DFT results

## Sc(C<sub>2</sub>H<sub>4</sub>)I<sub>2</sub> adsorbate on the Al/Sc-terminated Al<sub>3</sub>Sc(111) facet
rev-vdW-DF2 results
intra-adsorbate Sc–C bond length: 2.36 Å
longest C–H bond in the adsorbed species: 1.12 Å
d(C–C) in the adsorbate: 1.53 Å
longest Sc–I bond in the adsorbed species: 2.87 Å